{"formula": "Ga3AlP4", "sg": "No. 215", "case": "Zr(Ga), alloy with an ordered atomic arrangement", "xc": "HSE06 hybrid DFT", "distance between Zr and its nearest neighbor P in the +1 charge state [Å]": 2.51, "displacement of Zr from the lattice site in charge state +1 [Å]": 0.03, "distance between Zr and its nearest neighbor P in the 0 charge state [Å]": 2.51, "displacement of Zr from the lattice site in charge state 0 [Å]": 0.02, "distance between Zr and its nearest neighbor P in the -1 charge state [Å]": 2.51, "displacement of Zr from the lattice site in charge state -1 [Å]": 0.02}